Relaxed structures from a DFT study of interstitial Zn near the interface of amorphous Al2O3 on amorphous InGa3Zn2O8

They can include metastable forms and reference structures, such as a clean host or a free molecule. Learned potentials proposed many of the starting structures, and made any amorphous part.

A periodic cell (Al52Ga30In10O158Zn21, charge +2), relaxed in r2SCAN:
271
Lattice="11 0 0 0 11 0 0 0 25.3497" pbc="T T T"
Ga 8.465 4.005 0.246
O 7.944 9.372 0.223
O 0.287 9.902 0.312
In 2.57 3.957 0.494
Zn 3.575 0.674 0.693
Zn 7.688 0.365 0.817
O 5.664 7.15 0.758
Ga 5.542 5.172 0.985
Ga 3.482 7.367 1.014
Ga 9.629 9.092 0.962
O 9.065 5.523 1.158
In 0.086 6.197 1.237
O 1.557 7.759 1.199
O 5.912 3.156 1.262
O 3.699 5.506 1.272
O 9.021 2.847 1.574
Zn 10.962 2.87 1.644
O 0.394 0.992 1.747
O 3.005 2.289 1.659
O 3.328 10.065 1.681
Zn 1.475 9.726 1.935
O 6.297 0.292 2.174
O 9.024 10.562 2.161
O 0.887 4.436 2.259
O 9.926 7.799 2.299
Ga 6.058 2.028 2.653
O 6.05 5.463 2.81
Zn 8.372 6.385 2.79
O 3.989 7.838 2.781
O 7.303 7.974 3.083
Ga 10.339 0.388 3.173
Zn 8.713 3.606 3.291
Ga 5.671 7.239 3.31
Ga 2.843 1.984 3.445
Ga 3.898 9.817 3.417
In 7.314 9.98 3.499
O 0.406 9.831 3.604
O 0.991 6.688 3.793
O 7.318 2.379 3.943
O 4.664 2.489 3.869
Zn 4.811 4.533 3.912
Ga 10.767 8.055 3.942
Ga 1.308 4.784 4.041
O 2.878 0.297 4.062
O 10.018 1.857 4.276
O 8.747 5.189 4.295
Zn 2.836 7.104 4.308
O 5.446 9.766 4.406
O 1.77 2.922 4.551
O 3.135 5.182 4.663
O 8.691 10.65 4.942
O 2.986 8.877 5.022
O 5.199 7.186 5.138
Zn 1.661 10.317 5.126
Ga 8.326 1.481 5.238
Ga 5.475 2.39 5.585
O 5.91 4.193 5.62
O 10.067 7.959 5.599
O 0.54 4.687 5.778
Zn 10.693 2.921 5.851
Ga 4.66 8.819 5.958
O 6.666 1.112 6.146
In 7.812 4.959 6.192
Zn 4.82 5.825 6.387
O 8.764 2.837 6.504
In 2.445 3.84 6.506
Zn 10.763 6.295 6.582
O 4.011 2.369 6.723
In 9.105 9.493 6.671
O 0.619 10.263 6.687
O 4.543 10.406 6.996
O 7.069 9.094 7.183
O 0.944 2.45 7.414
O 1.38 7.001 7.431
Ga 6.325 10.758 7.412
O 9.2 5.71 7.464
O 6.331 5.939 7.624
Zn 1.524 0.602 7.688
O 3.668 5.031 7.726
O 4.239 7.99 7.75
Ga 0.898 8.699 7.734
O 8.784 0.186 8.06
Ga 4.401 1.859 8.44
O 10.137 8.755 8.379
In 7.997 2.182 8.453
O 6.085 1.125 8.706
Zn 2.919 6.662 8.654
Ga 3.86 9.716 8.655
In 6.181 7.75 8.756
O 3.098 0.672 8.868
Ga 5.434 4.759 8.919
O 2.051 9.383 8.953
O 7.113 3.945 9.116
Ga 0.353 2.694 9.184
Zn 8.754 5.117 9.227
O 9.636 3.199 9.493
O 5.489 9.645 9.618
O 0.205 0.831 9.679
O 4.475 3.224 9.663
O 1.615 3.885 9.807
Ga 9.524 7.805 9.804
Ga 9.529 10.925 9.765
O 4.886 6.236 9.923
O 7.812 7.166 9.914
O 10.181 6.184 10.285
Zn 1.854 10.97 10.307
O 8.157 0.997 10.538
Zn 6.236 0.222 10.557
O 2.309 6.835 10.681
Ga 3.064 3.258 10.829
O 9.726 9.401 10.869
In 0.802 5.327 11.164
O 2.97 9.805 11.327
O 2.371 1.686 11.524
In 9.098 2.655 11.568
Zn 7.639 6.28 11.699
Ga 4.233 6.385 11.663
Ga 2.177 8.3 11.873
O 5.193 1.002 12.027
O 3.464 4.624 12.032
O 10.986 3.46 12.052
O 8.15 4.471 12.129
O 5.905 6.972 12.342
Zn 3.532 0.187 12.538
O 10.148 1.044 12.699
Ga 9.783 8.941 12.663
Ga 0.944 1.502 12.756
O 8.368 7.79 12.904
O 0.56 8.246 12.865
O 3.384 7.463 13.035
O 0.691 5.56 13.249
Ga 6.009 1.907 13.343
O 7.863 2.057 13.475
Ga 6.621 8.28 13.465
O 1.815 10.994 13.513
O 5.918 3.709 13.689
Al 0.122 3.999 13.832
Al 7.782 4.077 13.81
Zn 4.044 4.242 13.785
O 6.606 10.088 13.802
O 1.231 2.645 14.109
Ga 9.042 0.739 14.178
Al 0.721 7.006 14.166
O 9.639 9.965 14.198
O 9.486 3.859 14.567
O 7.47 5.621 14.738
Al 3.67 7.531 14.848
O 5.459 1.409 15.1
O 4.153 5.752 15.083
O 10.29 7.296 15.114
O 5.756 7.67 15.081
O 3.308 9.334 15.138
Al 1.937 10.502 15.176
O 2.017 6.853 15.301
Al 6.401 10.903 15.328
O 3.253 3.488 15.544
Al 5.86 5.843 15.601
Al 8.747 6.547 15.627
Al 9.945 8.996 15.645
O 0.767 4.357 15.743
O 8.071 0.428 15.849
Al 1.519 2.544 15.872
Al 2.425 5.179 15.912
O 2.335 0.958 16.085
O 8.33 8.291 16.06
O 0.547 9.709 16.101
Al 4.8 2.77 16.153
O 10.739 2.013 16.384
Al 9.959 3.704 16.381
O 5.872 4.176 16.47
O 5.714 9.847 16.54
Al 6.646 8.287 16.698
O 9.08 5.293 16.83
Al 4.04 9.373 16.768
O 8.243 2.955 17.004
O 4.028 7.655 17.025
O 6.77 6.461 17.113
Al 7.431 4.504 17.292
Al 8.103 1.286 17.441
O 4.438 1.951 17.637
O 2.406 5.373 17.681
O 2.882 10.169 17.724
O 1.771 2.68 17.817
Al 2.793 1.053 17.917
Al 1.092 9.64 17.856
Al 0.074 1.911 18.2
O 10.545 3.773 18.219
Al 2.88 7.011 18.186
O 6.687 0.67 18.321
O 1.362 7.905 18.257
O 7.015 8.608 18.427
O 10.346 9.233 18.521
O 0.985 0.325 18.575
O 9.41 1.014 18.68
Al 1.347 4.294 18.685
Al 7.382 6.88 18.869
O 7.595 4.892 19.008
Al 5.255 1.641 19.19
Al 9.536 5.03 19.159
O 9.161 6.838 19.151
Al 10.833 7.571 19.226
Al 6.514 10.122 19.333
Al 9.556 10.404 19.54
O 0.294 5.674 19.607
O 3.486 1.031 19.68
O 4.876 9.424 19.681
O 3.579 6.844 19.778
O 6.088 6.516 20.02
O 0.472 2.167 20.072
O 6.101 2.988 20.124
O 2.285 4.113 20.216
O 8.03 10.101 20.321
Al 1.172 0.37 20.424
Al 6.298 4.796 20.518
O 5.783 0.535 20.619
Zn 9.621 2.215 20.599
Al 5.021 7.871 20.619
O 9.362 4.116 20.672
O 2.222 9.924 20.667
Al 3.946 10.59 20.714
Al 3.165 5.524 20.867
O 0.344 7.831 20.893
O 10.556 10.711 20.955
Al 1.554 2.932 21.405
O 4.638 4.749 21.436
Al 6.552 1.894 21.497
Al 0.393 5.999 21.453
Al 1.927 8.361 21.615
O 6.331 8.448 21.711
O 8.293 1.9 21.92
O 2.046 6.376 21.943
O 3.748 8.31 21.908
Al 7.624 9.496 21.947
O 1.413 1.131 22.008
O 7.267 4.994 22.095
O 0.498 4.11 22.271
Al 8.99 4.626 22.274
O 9.871 6.184 22.434
O 4.073 0.036 22.519
O 2.964 2.812 22.582
Al 10.617 10.099 22.632
O 9.182 9.013 22.671
O 5.812 2.611 22.922
Al 4.411 3.723 22.87
O 7.13 10.886 23.017
Al 2.758 1.085 23.103
O 1.028 9.103 23.097
Al 8.448 1.08 23.489
Al 6.64 5.807 23.54
O 5.025 6.314 23.523
Al 9.351 7.467 23.528
Al 4.321 7.885 23.504
Al 5.433 10.746 23.654
O 10.088 0.405 23.808
O 9.372 3.993 23.913
Al 0.169 3.956 24
O 7.701 7.12 24.074
O 5.444 9.093 24.253
O 2.159 0.556 24.641
O 4.323 3.689 24.636
O 2.972 7.993 24.626
Al 5.863 2.595 24.847
Al 1.188 8.453 24.806
O 5.129 0.926 24.909
O 7.656 1.841 24.86
O 6.796 4.609 24.891
O 1.043 5.142 24.949
O 10.457 7.672 24.879
O 0.495 2.56 25.004
Al 0.476 0.743 25.226
Al 6.702 8.201 25.155

A periodic cell (Al52Ga30In10O158Zn21, charge +1, net moment 1 μB), relaxed in r2SCAN:
271
Lattice="11 0 0 0 11 0 0 0 25.3497" pbc="T T T"
Ga 8.465 4.019 0.242
O 7.947 9.377 0.202
O 0.289 9.904 0.301
In 2.56 3.955 0.498
Zn 3.576 0.668 0.696
O 5.644 7.141 0.711
Zn 7.698 0.378 0.82
Ga 5.532 5.168 0.985
Ga 3.487 7.371 1.009
Ga 9.628 9.099 0.956
O 9.069 5.538 1.138
In 0.094 6.2 1.245
O 1.561 7.765 1.189
O 5.906 3.158 1.254
O 3.69 5.507 1.264
O 9.017 2.854 1.558
O 0.389 0.985 1.747
O 3.007 2.282 1.652
Zn 10.956 2.862 1.651
O 3.333 10.045 1.661
Zn 1.474 9.733 1.934
O 9.027 10.568 2.143
O 6.295 0.295 2.161
O 0.896 4.426 2.243
O 9.925 7.806 2.287
Ga 6.056 2.031 2.651
O 6.045 5.47 2.801
Zn 8.37 6.389 2.778
O 3.995 7.829 2.777
O 7.293 7.985 3.027
Ga 10.331 0.383 3.188
Zn 8.734 3.598 3.296
Ga 5.675 7.241 3.329
Ga 2.845 1.983 3.442
Ga 3.901 9.806 3.406
In 7.317 9.985 3.494
O 0.408 9.828 3.6
O 0.985 6.682 3.756
O 7.324 2.385 3.926
O 4.663 2.487 3.864
Zn 4.813 4.535 3.915
Ga 10.764 8.052 3.937
O 2.877 0.286 4.038
Ga 1.31 4.777 4.032
O 10.013 1.887 4.254
O 8.745 5.2 4.278
Zn 2.824 7.103 4.301
O 5.45 9.752 4.39
O 1.773 2.923 4.542
O 3.133 5.191 4.655
O 8.723 10.663 4.911
O 2.996 8.871 5.014
O 5.226 7.181 5.149
Zn 1.671 10.311 5.125
Ga 8.32 1.488 5.23
Ga 5.464 2.386 5.59
O 5.906 4.19 5.614
O 10.059 7.952 5.589
O 0.533 4.693 5.762
Zn 10.683 2.928 5.856
Ga 4.674 8.817 5.958
O 6.658 1.093 6.112
In 7.815 4.968 6.181
Zn 4.823 5.82 6.394
O 8.75 2.846 6.496
In 2.438 3.849 6.512
Zn 10.763 6.298 6.582
O 3.997 2.364 6.72
In 9.11 9.499 6.662
O 0.627 10.259 6.686
O 4.549 10.406 6.989
O 7.067 9.088 7.157
O 0.936 2.458 7.406
O 1.382 6.999 7.426
Ga 6.337 10.76 7.409
O 9.201 5.712 7.465
O 6.339 5.928 7.627
Zn 1.529 0.615 7.669
O 3.671 5.032 7.732
O 4.246 7.986 7.741
Ga 0.903 8.698 7.74
O 8.764 0.185 8.054
Ga 4.394 1.858 8.438
O 10.139 8.757 8.378
In 7.994 2.197 8.456
Ga 3.865 9.716 8.648
O 6.084 1.133 8.693
Zn 2.923 6.667 8.652
In 6.19 7.751 8.746
O 3.095 0.662 8.865
Ga 5.441 4.758 8.931
O 2.063 9.357 8.967
Ga 0.353 2.691 9.182
O 7.117 3.952 9.167
Zn 8.755 5.122 9.228
O 9.639 3.207 9.494
O 5.495 9.646 9.611
O 0.2 0.828 9.678
O 4.475 3.22 9.668
O 1.616 3.884 9.81
Ga 9.527 7.807 9.805
Ga 9.52 10.924 9.76
O 4.891 6.243 9.925
O 7.812 7.173 9.921
O 10.177 6.186 10.3
Zn 1.842 10.953 10.296
Zn 6.239 0.225 10.549
O 8.152 1 10.541
O 2.318 6.836 10.693
Ga 3.064 3.256 10.83
O 9.724 9.4 10.875
In 0.805 5.326 11.163
O 2.968 9.81 11.336
O 2.368 1.686 11.53
In 9.088 2.663 11.559
Zn 7.637 6.277 11.693
Ga 4.226 6.39 11.659
Ga 2.174 8.304 11.876
O 5.196 1.004 12.03
O 3.464 4.626 12.034
O 10.98 3.46 12.058
O 8.147 4.474 12.151
O 5.901 6.963 12.354
Zn 3.526 0.201 12.531
O 10.139 1.049 12.705
Ga 9.778 8.935 12.663
Ga 0.935 1.504 12.751
O 8.368 7.778 12.926
O 0.56 8.248 12.88
O 3.381 7.467 13.044
Ga 6.006 1.91 13.345
O 0.699 5.556 13.259
O 7.859 2.065 13.498
Ga 6.619 8.276 13.465
O 1.807 10.998 13.519
O 5.914 3.71 13.718
Al 0.117 3.997 13.827
Al 7.782 4.07 13.825
Zn 4.041 4.245 13.783
O 6.605 10.082 13.812
O 1.221 2.643 14.114
Ga 9.04 0.736 14.179
Al 0.724 7.004 14.17
O 9.634 9.961 14.202
O 9.489 3.871 14.582
O 7.471 5.609 14.765
Al 3.667 7.531 14.848
O 5.458 1.407 15.108
O 4.149 5.751 15.093
O 10.296 7.291 15.128
O 5.756 7.666 15.09
O 3.304 9.333 15.148
Al 1.933 10.503 15.175
O 2.016 6.854 15.313
Al 6.4 10.903 15.332
O 3.25 3.486 15.549
Al 5.855 5.841 15.61
Al 8.753 6.544 15.633
Al 9.944 8.993 15.644
O 0.769 4.355 15.758
O 8.07 0.424 15.858
Al 1.517 2.544 15.873
Al 2.426 5.177 15.914
O 2.331 0.956 16.09
O 8.332 8.285 16.07
O 0.544 9.709 16.105
Al 4.799 2.771 16.151
O 10.737 2.014 16.392
Al 9.964 3.707 16.386
O 5.863 4.177 16.489
O 5.713 9.846 16.546
Al 6.645 8.285 16.7
Al 4.039 9.374 16.774
O 9.087 5.299 16.852
O 8.242 2.961 17.008
O 4.03 7.657 17.036
O 6.765 6.46 17.125
Al 7.428 4.509 17.295
Al 8.101 1.289 17.441
O 4.436 1.95 17.636
O 2.409 5.372 17.685
O 2.88 10.169 17.73
O 1.772 2.679 17.823
Al 2.792 1.054 17.918
Al 1.09 9.641 17.857
Al 0.074 1.911 18.203
O 10.546 3.771 18.225
Al 2.876 7.012 18.186
O 6.687 0.672 18.323
O 1.359 7.906 18.258
O 7.013 8.61 18.43
O 10.345 9.235 18.525
O 0.981 0.325 18.578
O 9.408 1.018 18.683
Al 1.345 4.295 18.683
Al 7.378 6.883 18.874
O 7.592 4.894 19.012
Al 5.255 1.64 19.187
Al 9.533 5.035 19.153
O 9.156 6.844 19.161
Al 10.83 7.573 19.228
Al 6.512 10.124 19.334
Al 9.557 10.409 19.541
O 0.291 5.679 19.602
O 3.485 1.033 19.68
O 4.871 9.426 19.676
O 3.574 6.847 19.778
O 6.082 6.516 20.018
O 0.47 2.166 20.075
O 6.105 2.984 20.118
O 2.278 4.115 20.215
O 8.031 10.109 20.319
Al 1.17 0.371 20.426
Al 6.296 4.794 20.513
O 5.781 0.534 20.617
Zn 9.618 2.22 20.596
Al 5.018 7.873 20.615
O 9.363 4.12 20.667
O 2.22 9.925 20.663
Al 3.942 10.59 20.711
Al 3.163 5.523 20.863
O 0.345 7.831 20.893
O 10.556 10.712 20.957
Al 1.552 2.934 21.406
O 4.633 4.736 21.416
Al 6.55 1.893 21.495
Al 0.392 5.998 21.452
Al 1.927 8.364 21.615
O 6.334 8.456 21.693
O 8.291 1.901 21.915
O 2.046 6.376 21.94
O 3.748 8.316 21.903
Al 7.625 9.5 21.943
O 1.416 1.133 22.008
O 7.265 4.995 22.089
O 0.496 4.112 22.269
Al 8.987 4.629 22.269
O 9.867 6.186 22.427
O 4.07 0.038 22.513
O 2.964 2.817 22.578
Al 10.616 10.1 22.634
O 9.182 9.013 22.664
O 5.809 2.617 22.915
Al 4.409 3.733 22.868
O 7.126 10.89 23.007
Al 2.761 1.091 23.105
O 1.03 9.108 23.091
Al 8.445 1.082 23.486
Al 6.635 5.807 23.535
O 5.018 6.305 23.477
Al 9.35 7.468 23.526
Al 4.32 7.879 23.499
Al 5.431 10.748 23.648
O 10.083 0.407 23.801
O 9.368 3.992 23.903
Al 0.165 3.958 24
O 7.696 7.123 24.061
O 5.446 9.092 24.237
O 2.159 0.558 24.639
O 4.319 3.695 24.631
O 2.97 7.987 24.613
O 7.646 1.841 24.85
Al 5.859 2.598 24.843
Al 1.189 8.453 24.803
O 5.118 0.931 24.894
O 6.793 4.611 24.882
O 1.04 5.146 24.941
O 10.462 7.674 24.867
O 0.491 2.558 24.998
Al 0.478 0.744 25.23
Al 6.703 8.205 25.151

A periodic cell (Al52Ga30In10O158Zn21, charge +2), relaxed in r2SCAN:
271
Lattice="11 0 0 0 11 0 0 0 25.3497" pbc="T T T"
Ga 8.377 3.94 0.194
O 7.899 9.38 0.199
O 0.284 9.897 0.295
In 2.519 3.918 0.45
Zn 3.592 0.679 0.699
O 5.629 7.152 0.704
Zn 7.619 0.372 0.755
Ga 9.596 9.096 0.938
Ga 5.543 5.214 0.99
Ga 3.439 7.339 1.008
O 8.962 5.484 1.125
O 5.804 3.188 1.208
O 3.686 5.469 1.173
In 10.997 6.187 1.247
O 1.515 7.721 1.196
O 8.971 2.833 1.559
O 2.977 2.293 1.669
Zn 10.913 2.868 1.681
O 3.299 10.081 1.711
O 0.351 0.995 1.757
Zn 1.45 9.694 1.916
O 8.985 10.563 2.129
O 6.275 0.342 2.167
O 0.811 4.448 2.286
O 9.867 7.796 2.307
Ga 6.02 2.081 2.621
Zn 8.303 6.402 2.749
O 6.01 5.496 2.815
O 3.943 7.809 2.775
O 7.251 7.997 3.065
Ga 10.289 0.377 3.166
Zn 8.679 3.659 3.249
Ga 5.627 7.273 3.349
Ga 3.855 9.842 3.438
Ga 2.808 2.001 3.452
In 7.278 10.006 3.468
O 0.372 9.826 3.592
O 0.938 6.7 3.829
O 7.279 2.442 3.917
O 4.633 2.525 3.86
Zn 4.763 4.564 3.91
Ga 10.709 8.062 3.946
O 2.858 0.325 4.104
Ga 1.261 4.796 4.058
O 9.995 1.872 4.257
O 8.722 5.23 4.272
Zn 2.782 7.121 4.305
O 5.416 9.754 4.396
O 1.738 2.937 4.567
O 3.095 5.203 4.667
O 8.662 10.682 4.909
O 2.949 8.893 5.022
Zn 1.609 10.332 5.119
Ga 8.297 1.522 5.194
O 5.171 7.204 5.169
Ga 5.455 2.43 5.569
O 5.888 4.235 5.616
O 10.033 7.992 5.619
Zn 10.69 2.907 5.845
O 0.509 4.696 5.803
Ga 4.612 8.833 5.97
O 6.64 1.137 6.101
In 7.801 4.986 6.17
Zn 4.796 5.837 6.409
O 8.738 2.868 6.479
In 2.422 3.858 6.521
Zn 10.74 6.319 6.581
O 4.012 2.408 6.733
In 9.101 9.554 6.665
O 0.575 10.291 6.687
O 4.514 10.43 6.992
O 7.07 9.144 7.196
O 0.938 2.451 7.422
Ga 6.297 10.796 7.367
O 9.168 5.745 7.46
O 1.33 7.037 7.462
O 6.312 5.964 7.646
Zn 1.525 0.597 7.719
O 3.633 5.065 7.742
O 4.213 8.02 7.77
Ga 0.861 8.736 7.751
O 8.824 0.242 8.041
Ga 4.414 1.896 8.447
In 8.006 2.206 8.436
O 10.106 8.842 8.434
O 6.099 1.145 8.687
Zn 2.886 6.689 8.675
Ga 3.848 9.755 8.669
In 6.173 7.791 8.758
O 3.113 0.719 8.9
Ga 5.441 4.798 8.942
O 2.026 9.474 8.924
O 7.115 3.964 9.143
Ga 0.355 2.716 9.192
Zn 8.75 5.124 9.215
O 9.631 3.207 9.486
O 5.467 9.664 9.636
O 0.218 0.858 9.7
O 4.488 3.265 9.668
Ga 9.568 10.902 9.734
O 1.615 3.923 9.802
Ga 9.504 7.852 9.848
O 4.864 6.278 9.944
O 7.786 7.245 9.949
Zn 1.859 0.018 10.344
O 10.102 6.199 10.323
Zn 6.269 0.216 10.543
O 8.187 0.962 10.539
O 2.184 6.889 10.638
Ga 3.07 3.315 10.824
O 9.782 9.427 10.925
In 0.778 5.381 11.146
O 2.95 9.821 11.336
O 2.412 1.749 11.561
In 9.097 2.598 11.563
Zn 7.785 6.266 11.71
Ga 4.379 6.375 11.722
Ga 2.195 8.288 11.878
O 5.256 1.008 12.024
O 10.982 3.471 11.964
O 3.498 4.666 12.037
O 8.245 4.447 12.183
O 6.036 6.889 12.4
Zn 3.6 0.191 12.52
Ga 9.848 8.98 12.731
O 10.234 1.091 12.791
Ga 1.03 1.555 12.829
O 8.471 7.776 12.929
O 3.482 7.483 12.981
O 0.617 8.265 12.951
O 0.603 5.581 13.278
Ga 6.083 1.883 13.355
O 1.907 0.067 13.539
O 7.936 2.051 13.532
Ga 6.727 8.243 13.494
O 5.975 3.691 13.678
Al 0.007 3.999 13.669
Zn 4.099 4.204 13.767
O 6.635 10.052 13.774
Al 7.821 4.057 13.851
O 1.196 2.805 14.148
Al 0.716 7.006 14.239
Ga 9.17 0.768 14.297
O 9.68 9.958 14.289
O 9.54 3.874 14.637
O 7.542 5.584 14.805
Al 3.743 7.528 14.805
O 4.224 5.742 15.035
O 5.505 1.379 15.097
O 5.812 7.64 15.079
O 3.364 9.321 15.113
Al 2.006 10.513 15.182
O 2.096 6.814 15.26
O 10.337 7.271 15.272
Al 6.456 10.865 15.3
O 3.301 3.469 15.506
Al 5.907 5.817 15.608
Al 8.776 6.519 15.759
Al 9.976 8.993 15.781
O 8.102 0.386 15.872
Al 1.535 2.569 15.9
Al 2.572 5.178 15.918
O 2.365 0.993 16.07
Al 4.821 2.73 16.149
O 8.329 8.265 16.098
O 0.63 9.715 16.068
O 0.89 4.341 16.189
O 10.747 1.941 16.327
Al 9.94 3.608 16.446
O 5.865 4.152 16.468
O 5.767 9.836 16.519
Al 6.634 8.248 16.724
Al 4.097 9.387 16.746
O 8.189 2.898 16.957
O 9.095 5.217 16.955
O 4.152 7.679 17.031
O 6.807 6.408 17.141
Al 7.395 4.445 17.334
Al 8.073 1.239 17.454
O 4.443 1.95 17.645
O 2.738 5.368 17.661
O 2.933 10.209 17.664
Al 1.167 9.636 17.812
Al 2.814 1.052 17.928
O 1.757 2.618 17.87
Al 0.073 1.803 18.176
Al 2.989 7.036 18.183
O 1.491 7.957 18.216
O 6.662 0.63 18.321
O 10.394 3.496 18.314
Al 1.311 4.398 18.299
O 10.326 9.144 18.299
O 6.974 8.562 18.448
O 0.983 0.27 18.587
O 9.414 0.933 18.636
O 0.213 5.741 18.744
Al 7.354 6.859 18.934
Al 9.545 5.073 18.99
Al 10.872 7.468 19.037
O 7.578 4.807 19.053
Al 5.25 1.579 19.193
O 9.098 6.861 19.227
Al 6.485 10.077 19.351
Al 9.541 10.28 19.419
O 4.843 9.376 19.64
O 3.498 0.985 19.679
O 3.561 6.899 19.83
O 6.037 6.45 20.049
O 6.107 2.904 20.129
O 2.011 4.356 20.097
O 0.508 2.005 20.262
O 8.032 10.101 20.26
Zn 9.597 2.395 20.446
Al 1.096 0.23 20.467
Al 6.251 4.715 20.502
O 5.773 0.45 20.608
Al 5.031 7.866 20.64
O 2.212 9.823 20.581
O 9.619 4.352 20.674
O 0.436 7.529 20.729
Al 3.92 10.514 20.695
Al 3.122 5.552 20.842
O 10.529 10.45 20.822
Al 1.467 3.125 21.233
O 4.514 4.596 21.362
Al 6.589 1.775 21.483
Al 1.933 8.275 21.558
O 6.385 8.499 21.632
Al 0.417 5.97 21.68
O 8.344 1.97 21.848
O 3.753 8.36 21.902
Al 7.68 9.547 21.91
O 7.242 4.952 22.058
O 2.102 6.353 22.053
O 1.121 0.496 22.265
O 2.786 2.519 22.273
Al 8.972 4.698 22.253
O 0.56 4.165 22.351
O 4.02 10.998 22.509
O 9.88 6.221 22.564
Al 10.755 10.228 22.612
Al 4.25 3.441 22.685
O 9.208 9.107 22.704
O 5.745 2.499 22.851
O 7.119 10.992 22.926
O 0.956 8.899 23.045
Al 2.586 0.883 23.069
O 4.997 6.366 23.397
Al 8.466 1.168 23.459
Al 6.578 5.8 23.482
Al 4.279 7.916 23.503
Al 9.311 7.562 23.553
Al 5.423 10.775 23.607
O 10.037 0.449 23.883
O 9.333 3.957 23.867
Al 0.113 3.962 24.048
O 7.656 7.114 24.03
O 5.443 9.118 24.196
O 4.117 3.505 24.439
O 2.955 8.024 24.649
O 2.153 0.568 24.71
O 7.619 1.921 24.819
Al 5.774 2.61 24.781
O 6.689 4.585 24.824
Al 1.146 8.412 24.794
O 5.168 0.893 24.929
O 0.509 2.582 25.035
O 0.975 5.169 24.97
O 10.371 7.696 24.951
Al 6.671 8.204 25.105
Al 0.447 0.749 25.251
